Computed values

Compound, System, Functional, "Lowest Hirshfeld spin population on one N,N'-dimethylacetamidinato ligand", "Highest Hirshfeld spin population on one N,N'-dimethylacetamidinato ligand", Lowest Hirshfeld spin population on one carbonyl ligand, Highest Hirshfeld spin population on one carbonyl ligand
gaseous Ru(Me-amd)2(CO)2⁺, "doublet, cation of: dicarbonylbis(N,N'-dimethylacetamidinato)ruthenium", ωB97X-D3(BJ), 0.01, 0.72, 0.00, 0.02